## Ba<sub>2</sub>YScS<sub>5</sub> in No. 36, at T = 300 K
r²SCAN+rVV10 results
cubic anharmonic force as a percentage of the harmonic force at classical thermal displacements: 18
Γ<sub>4ph</sub> as a percentage of Γ<sub>total</sub> for heat-carrying phonons: 6
Wigner coherence term as a percentage of total κ<sub>L</sub>: 8